amorphous InGaZnO4, O atom (bonded to 2 In, 1 Ga and 1 Zn at 1.96 to 2.40 Å), defect-free, quenched sample 6 | HSE06 on r²SCAN geometries (remark: such values missed their lab check; a learned potential made the glass) | NQCC C_Q for ¹⁷O: 2.93 MHz